HgGe [R-3m] by r2SCAN+rVV10 => formation energy 0.19 eV per atom
Pt5ZnAs [P4/mmm] by r²SCAN => formation energy -0.35 eV per atom